Crystal; Space group; Case; Theory; Remark; Result
Mg3BN3 (magnesium boron nitride); P63/mmc, hexagonal; -0.75% biaxial strain in the (0001) plane; PBEsol; -; "E(ε) − E(0) 1.047 meV/atom; mean in-plane stress (negative in compression) -1.709 GPa"
LaGaSe2; P21, monoclinic; +3% biaxial strain in the (001) plane; HSE06; without LO-TO splitting; highest-frequency Γ mode without LO–TO splitting 221 1/cm